Simulation summary

formula  functional  remark  0 K thermochemical limit for the reaction [eV]
process HfH3Cl(g) + e⁻ → HfH2Cl(g) + H⁺(g) + 2e⁻  CCSD(T)//ωB97X-D3(BJ)  not checked against measurements  16.95